First-principles data

[Bi(H₂O₂)(OH)(H₂O)₄]²⁺(aq), distorted pentagonal pyramidal, singlet, ligand bound by 1 OH, protonated at O and coordinated O; ligand, in any protonation state: peroxide / ωB97M-V/SMD//B3LYP-D4 with no outer waters / IAO partial charge of Bi: 1.84 e / Σq_IAO over the H₂O₂ ligand: 0.02 e / average IAO charge per water ligand: 0.15 e / IAO charge on the hydroxide ligand: -0.47 e / IAO partial charge of the most positively charged hydrogen atom: 0.437 e
[Bi(C₆H₅N₃)(H₂O)₈]³⁺ complex in water, tricapped trigonal prismatic, singlet, ligand bound by 1 ring N, protonated at ring N; ligand, in any protonation state: benzotriazole / ωB97M-V/SMD//B3LYP-D4 with no outer waters / IAO partial charge of Bi: 1.80 e / intrinsic atomic orbital charge on the benzotriazole ligand: 0.23 e / average IAO charge per water ligand: 0.12 e / IAO partial charge of the most positively charged hydrogen atom: 0.432 e